Calculated properties

Formula, System, Method, Remark, Result
Σ75 (3 -4 0)/(2 -11 10) asymmetric GB (52.2°) of CsCl-type IrAl with Al occupying Ir sites, "most stable configuration found, antisite areal density 2.98 nm⁻²", PBEsol + SOC + Landauer transport, the same calculation in r2SCAN missed its lab check on pure metals' clean boundaries; includes any change in the boundary's own structure; a lower structure may exist; may not be converged, ΔRA relative to the clean boundary -0.25 fΩ m²
gaseous ScMe2⁻, "singlet, anion of: dimethylscandium", ωB97X-D3(BJ), -, zero-point vibrational energy 1.771 eV
wurtzite Al0.67Sc0.33N with Zn on 6.25% of the cation sites and compensating vacancies on 2.08% of the N sites, "stress-free, one quasi-random Al29Sc16Zn3N47 cell, single domain", LDA, not checked against measurements, "piezoelectric stress constant e33 2.82 C/m²; piezoelectric stress constant e31 -0.74 C/m²; piezoelectric stress constant e15 -0.28 C/m²; piezoelectric modulus e31,f of a laterally clamped film -2.81 C/m²"
decomposition of *CCHCHCHC to *CHCHCHC and *C over γ-TiAl(110) with Al termination, -, harmonic transition-state theory on r2SCAN+rVV10//rev-vdW-DF2, the same calculation in rev-vdW-DF2 missed its lab check on barriers; the slab's lower magnetic state isn't used, "base-10 logarithm of the forward reaction rate constant in s⁻¹ at 200 °C -5.5; base-10 logarithm of the forward reaction rate constant in s⁻¹ at 300 °C -2.4; base-10 logarithm of the forward reaction rate constant in s⁻¹ at 400 °C -0.2; common logarithm of the rate constant of the back reaction in s⁻¹ per site, at 300 °C and unit coverages -1.5"
amorphous 10:1:1 indium-gallium-zinc oxide, "O atom (bonded to 3 In and 1 Zn at 2.01 to 2.26 Å), defect-free quenched configuration #4", LAK on r2SCAN geometries, such values missed their lab check; a learned potential made the glass, ¹⁷O quadrupolar coupling constant C_Q -2.65 MHz
sinoite (disilicon dinitride oxide), "O-site vacancy, charge -1, spin 1/2, about C1 symmetry, nucleus: N with 3 Si at 1.71 to 1.84 Å, 1.84 Å from the atom with the most spin", DD-PBE0 on HSE06 geometries, -, isotropic part of the nitrogen-14 hyperfine tensor 29.4 MHz; axial part b of the ¹⁴N hyperfine interaction (A∥ = a_iso + 2b) 1.24 MHz; ¹⁴N quadrupole coupling constant e²qQ/h -2.30 MHz; ∫(ρ↑ − ρ↓) dV over the atom's Voronoi cell 0.041 electrons
gas-phase reaction HfCpCl3 + cyclo[OSiH2OSiH2OSiH2] → Hf(OSiH2OSiH2OSiH2Cl)CpCl2, second reactant: a molecular model of a siloxane ring of three Si; surface modeled: silica, PW6B95-D3(BJ)//ωB97X-D3(BJ), not checked against measurements, molar reaction enthalpy ΔrH at T = 298 K -22.4 kJ/mol
nonpolar o-phase (Pbcn) HfO2 (001) film with 6 layers of metal ions and vacuum on both sides, "Miller indices referred to a 4.9 × 5.7 × 5.2 Å cell, 2 H2O adsorbed per 28 Å² surface cell on each side", r2SCAN+rVV10, not checked against measurements; sensitive to the arrangement of H, "vacuum-level difference ΔE_vac between the two sides (absolute value) 0.00 eV; Δ(E_vac − E_VBM) relative to the bare film (bulk VBM, mean of the two faces) -0.57 eV"